DFT results

Crystal  Symmetry  System  Theory  Remark  Result
Mo(CO)5* on a-HfO2 (6.7 OH/nm², formed via Mo(CO)6 → Mo(CO)5* + CO)  -  H2 adsorbed, in-plane cell area 1.19 nm²  rev-vdW-DF2//r²SCAN+rVV10  not checked against measurements; one patch of a glass that a learned potential made  adsorption energy for molecular (undissociated) adsorption, negative if favorable -0.10 eV
model 2 of the GeO2/Ge(001) interface  -  Ge atom (bonded to 4 Ge at 2.43 to 2.53 Å; 1.4 Å into the Ge from the interface) in a stack  HSE06 hybrid DFT  one small model of the interface  ground-state IAO charge of Ge -0.11 e
O dangling bond (backed by one Si) with added H near the interface of SiO2 on Si(110)  -  depth in a-SiO2 = 5.8 Å, relative to interface 1  r2SCAN meta-GGA  one site in one model; a lower structure may be missing; the same calculation in HSE06 missed its lab check  energy required to remove H as a free atom with E_F at the top of the Si valence band 4.76 eV; H binding energy with respect to the isolated atom, Fermi energy at the centre of the Si band gap (positive if binding is favourable) 4.38 eV; binding energy relative to an isolated H atom with the Fermi level at the Si conduction band minimum (positive = bound) 4.00 eV
S-site-doped 2H-WS2 (P63/mmc) with an atomic ratio As/(S + As) of 1.56% (5.7×10²⁰ cm⁻³)  -  layered bulk, neutral dopants in a periodic supercell, undoped r2SCAN+rVV10 lattice parameters, without SOC  LAK on r²SCAN+rVV10 geometries  not checked against measurements  Fermi-surface band velocity as a fraction of the undoped band's, corrected for folding by the dopant superlattice 0.96; spectral weight of the unfolded band at the Fermi surface 88 %; projection of the band onto As atoms at the Fermi surface 2.8 %; projected weight of the undoped band on the atom to be replaced, at the Fermi surface 0.5 %
bare noncrystalline Al2O3  -  reaction HfCl4 → HfCl3* + Cl*, 1.11 nm² surface unit cell, gas-phase pressure of 10 Pa  transition-state theory on optB88-vdW//r²SCAN+rVV10  r2SCAN+rVV10 missed its lab check on sticking probabilities; one patch of a glass that a learned potential made; the product can fall back, so it assumes a further step that takes 1 s  log10(r_net / s⁻¹) per site at 150 °C, competing reactions neglected 2.1; log10(r_net / s⁻¹) per site at 250 °C, competing reactions neglected 1.7; log10(r_net / s⁻¹) per site at 350 °C, competing reactions neglected 1.5; log10(r_net / s⁻¹) per site at 450 °C, competing reactions neglected 1.3
the reaction Si(CH3)3(OC(CH3)(CHC(CH3)(O)))* → acac* + Si(CH3)3* on Ir(111)  -  acac: acetylacetonate  RPBE//rev-vdW-DF2  the reactant is unbound in this method, so this means little  activation energy from the adsorbed reactant 1.39 eV
gas-phase ligand exchange Ir(MeCp)(cod) + AlH3 → IrH(cod) + AlH2(MeCp)  -  cod: 1,5-cyclooctadiene  ωB97X-D3(BJ)  -  r(Ir–H) for the bond formed in the first product 1.64 Å; MBO of the newly formed Ir–H bond in product 1 0.91; charge on Ir in the first product from Hirshfeld population analysis 0.16 e; length of the newly formed Al–C bond in the second product 2.22 Å; Mayer bond order between the newly bonded Al and C atoms in the second product 1.86; q_Hirshfeld(Al) in product 2 0.39 e
non-polar orthorhombic (Pbcn) Hf0.5Zr0.5O2 with In on 12.5% of the cation sites and Nb on 12.5% of the cation sites  -  stress-free, one quasi-random Hf12Zr12In4Nb4O64 cell  DFT (PBEsol)  not checked against measurements  min(a_pc, b_pc, c_pc) 4.919 Å; intermediate pseudocubic lattice parameter 5.195 Å; max(a_pc, b_pc, c_pc) 5.720 Å
Sb-doped Si3Ge (P-4m2, 1.5×10²¹ cm⁻³, 12.5% of Ge sites substituted)  -  ordered alloy, neutral dopants in a periodic supercell, undoped r2SCAN lattice parameters, without SOC  LAK on r²SCAN geometries  not checked against measurements; the sampled k-points may miss some valleys  Fermi level position above the CBM 0.575 eV
hydroxylated monoclinic ZrO2(-111) with 4.5 bridging OH nm⁻²  -  reaction butanal → C4H8O* (in which its C bonds to the surface's O), 1.33 nm² surface unit cell, gas-phase pressure of 10 Pa  transition-state theory on ωB97M-V//r²SCAN+rVV10  r2SCAN+rVV10 missed its lab check on sticking probabilities; a higher saddle may lie on the way; includes a rearrangement of the surface; no saddle was found; the product can fall back, so it assumes a further step that takes 1 s  log10(r_net / s⁻¹) per site at 150 °C, competing reactions neglected 1.2; log10(r_net / s⁻¹) per site at 250 °C, competing reactions neglected -1.9; log10(r_net / s⁻¹) per site at 350 °C, competing reactions neglected -3.9; log10(r_net / s⁻¹) per site at 450 °C, competing reactions neglected -5.4
amorphous InGaZnO4 quenched at 3 K/ps  -  Ga atom (bonded to 5 O; 3.24 Å from the defect) at interstitial H (charge -1; as a hydroxyl; nearest metals Ga at 2.4 Å, Ga at 2.4 Å, Zn at 2.5 Å, In at 3.1 Å and In at 3.2 Å)  LAK on r²SCAN geometries  such values missed their lab check; a learned potential made the glass; metals trap two of the electrons, and in HSE06 such forms are almost never as stable as charge +1; includes a lasting rearrangement of the glass  ⁷¹Ga quadrupolar coupling constant C_Q 20.3 MHz
GaAs (gallium(III) arsenide)  -  Ga vacancy next to a N-for-As substitution, charge -1, spin 1, about Cs symmetry, nucleus: As with 4 Ga at 2.45 to 2.49 Å, 4.09 Å from the atom with the most spin, mean of 2 alike  PBEsol on HSE06 geometries  -  C_Q(⁷⁵As) 10.1 MHz; Voronoi spin population of the atom 0.038 electrons
OH adsorbed on Si(111), with one CH3 on each top Si atom  -  coverage 0.87 per nm², intact  HSE06-D3//r²SCAN+rVV10  not checked against measurements; a bond of the surface opens  energy of adsorption, negative when adsorption is favorable -1.30 eV
the gas-phase dissociation BCl2(OH2) → BCl2 + H2O  -  -  r²SCAN-D4//ωB97X-D3(BJ)  not checked against measurements  dissociation energy at 0 K 0.36 eV
plasma-free ALD of Ru metal on Ru(0001) by successive pulses of Ru3(CO)12, O3 and H2  -  doses: 10 Pa for 2 s then 100 Pa for 10 s then 100 Pa for 10 s, with 5 s purges  a mean-field microkinetic model on optB88-vdW//rev-vdW-DF2 (worse than guessing on published processes)  this model missed its lab check; the model has no sink for the precursor's carbon, so any that stays limits growth; unlimited, CVD-like growth from an endless supply of gas  net areal density of Ru atoms added per cycle at 100 °C 6.5 atoms/nm²; net areal density of Ru atoms added per cycle at 200 °C 3200 atoms/nm²
β-silicon nitride  -  O at an interstitial site next to O at an interstitial site, charge 0, C1 symmetry, atom: the defect's O with the shorter distance to its nearest Si, with 2 Si as neighbours  r2SCAN meta-GGA  further local modes may be missing  ω_E (stiffest axis, all other atoms clamped) 846 1/cm; second-highest vibrational wavenumber from the single-atom partial Hessian (all other atoms frozen) 499 1/cm; lowest vibrational wavenumber from the single-atom partial Hessian (all other atoms frozen) 444 1/cm
amorphous In-Ga-Zn oxide (In:Ga:Zn = 1:1:4)  -  Zn atom (bonded to 3 O; to 4 O without the defect; 2.36 Å from the defect) at an O vacancy holding one H (charge +1; as H on metal; the missing O was bonded to 4 Zn; nearest metals Zn at 1.9 Å, Zn at 2.1 Å, Zn at 2.4 Å, Zn at 2.8 Å and Zn at 2.9 Å)  r2SCAN meta-GGA  not checked against measurements; a learned potential made the glass; without the cell's charged background, about 0.2 eV higher per unit of positive charge; with the core hole its sign may differ  initial-state Zn 1s core-level binding energy shift relative to the Zn average in the defect-free film 0.69 eV; initial-state contribution to the Zn 1s binding energy shift, referenced to the same atom with no defect present 0.66 eV
TiAlN2  I41/amd, tetragonal  O at an interstitial site, most stable site, O takes a site of N and pushes that atom out, O next to 2 Al and 3 Ti and 1 N, host N displaced off the lattice sites, O taken from O2 gas  PBEsol on rescaled r²SCAN geometries  not checked against measurements  solution energy without ZPE correction 0.54 eV; energy of solution corrected for zero-point vibrations using r2SCAN frequencies 0.58 eV
MoSe2 monolayer supported on a polar α-In2Se3-like Ga2Se3 monolayer  -  2×2 on √3×√3 cells, rotated by 30°, the polar layer strained to fit, as the polar layer's dipole switches from away from MoSe2 to toward it  rev-vdW-DF2  not checked against measurements  energy difference per unit area (final minus initial) 1.19 meV/Å^2; change in the electrostatic potential step ΔV (vacuum above minus vacuum below) 2.067 V; relative electrostatic potential shift ΔV_avg (MoSe2 atomic-site average minus polar-layer atomic-site average) 0.975 V
single Ru atom on unsupported pristine single-layer graphene at 6% equibiaxial tensile strain  -  -  rev-vdW-DF2 on r²SCAN+rVV10 geometries  not checked against measurements  ΔE‡ for passage through the sheet, relative to the landing site 3.57 eV
pair of bare Mo(110) and, as its reference, amorphous SiO2 with 4.1 OH/nm²  -  initial uptake of dicarbonyl(methylcyclopentadienyl)(nitrosyl)molybdenum with no inhibitor, gas-phase precursor at a pressure of 10 Pa  transition-state theory on rev-vdW-DF2//r²SCAN+rVV10 (no better than guessing on published processes)  this method missed its lab check on sticking probabilities; first steps on ideal surfaces, not a film's selectivity; one patch of a glass that a learned potential made; the slab has a lower form; this approach missed its lab check on selectivity; uptake on Mo(110) may be too high  log10 of the uptake rate ratio of Mo(110) to SiO2 at 150 °C 15.3; log10 of the uptake rate ratio of Mo(110) to SiO2 at 250 °C 13.4; log10 of the uptake rate ratio of Mo(110) to SiO2 at 350 °C 12.0
rutile TiO2 with 2 Zr for Ti in 8 formula units  -  one quasi-random cell, stress-free, space group P1, the ideal rutile cell's axes a ≤ b  r²SCAN+rVV10  not checked against measurements  length of lattice vector a 4.662 Å; cell length b 4.663 Å; lattice parameter c 3.029 Å; V_cell/Z 32.92 Å3; maximum angular distortion of the unit cell from 90° 0.2 °
the gas-phase reaction As(tBu)Cl2 → AsCl2 + tBu  -  -  a collision-limit estimate on PBE0-D3(BJ)  not checked against measurements  upper limit of log10 k∞ (k∞ in s⁻¹) at 200 °C -4.9; upper limit of log10 k∞ (k∞ in s⁻¹) at 300 °C -0.6; upper limit of log10 k∞ (k∞ in s⁻¹) at 400 °C 2.5
a-SiO2 slab with 4.1 surface OH per nm²  -  reaction O-H* + Hf(NEtMe)4 → O-Hf(NEtMe)3* + HNEtMe (Hf(NEtMe)4 = tetrakis(ethylmethylamido)hafnium) at a full inhibitor layer of trimethoxy(propyl)silane (bound by Si(nPr)(OMe)3 + H* → SiC5H13O2* + CH4O; 2.8 per nm²), less one molecule per cell,, 1.45 nm² surface unit cell, gas-phase pressure of 10 Pa  transition-state theory on optB88-vdW//r²SCAN+rVV10  not checked against measurements; one patch of a glass that a learned potential made; the slab has a lower form; with estimated vibrations  k_B T² d ln k_des/dT for the gaseous product at 250 °C 0.73 eV; log10 of the desorption rate constant of the gaseous product in s⁻¹ at 250 °C 11.1